DFT results

Calculations on a Cl atom (bonded to Si of the surface; one of 2 alike) of reacted SnCl4 (split into Cl2Sn (on Si) and 2 × Cl (on Si)) on clean Si(100)-p(2×2) surface with asymmetric dimers (adsorption density 0.85 nm⁻²) with r2SCAN+rVV10 (remark: other products may be lower) yield a bond length between adsorbate Cl and surface Si of 2.09 Å and a z coordinate relative to the highest non-hydrogen atom of the slab without adsorbate of 1.6 Å. Calculations on a Cl atom (bonded to Si; one of 3 alike) of gaseous trichlorosilane (SiHCl3) (free molecule) with r2SCAN+rVV10 yield a d(Cl–Si) of 2.03 Å. With r2SCAN+rVV10, we obtain for a Cl atom (bonded to Si, and to Hf of the surface) of intact adsorbed SiMe3Cl on amorphous HfO2 with 6.7 OH per nm² (coverage 0.84 per nm²) (remark: one small patch, and a learned potential made the glass) a d(Cl–Si) of 2.12 Å, a bond length between adsorbate Cl and surface Hf of 3.07 Å and a z coordinate relative to the highest non-hydrogen atom of the slab without adsorbate of -1.0 Å. With r2SCAN+rVV10, we obtain for a Cl atom (bonded to Si, and to Ir of the surface; one of 2 alike) of intact adsorbed SiHCl3 on Ir(111)-(2×2)-O (θ = 1/4, fcc sites) (adsorption density 0.98 nm⁻²) (remark: partly dissociated, with a bond stretched by over 18%; at best metastable, as a reacted form is lower) a d(Cl–Si) of 2.40 Å, a bond length between adsorbate Cl and surface Ir of 2.40 Å and a z coordinate relative to the highest non-hydrogen atom of the slab without adsorbate of 1.2 Å.